Computed values

A surface Pt atom (bonded to 3 Pt, and to 2 C and Al of the adsorbate; 1.8 Å above the adsorbate-free surface's top heavy atom) beside the adsorbed product of the step AlMe2* → AlMe* + Me* (earlier: AlMe3 monomer dissociates at its bond to Me) on clean (111) surface of platinum (coverage 0.94 per nm²) was studied in RPBE ΔSCF on r2SCAN+rVV10 geometries (remark: its lab check passed, but had no case like this; one Me had left the Al atom beforehand, which the equation doesn't show; the program warned about the relaxation's electronic state; the product may have lower forms), where its Pt 4f7/2 BE (vs. E_F, one-point calibration to experiment) equals 71.49 eV and its Pt 4f7/2 core-level shift with respect to the substrate line equals 0.43 eV.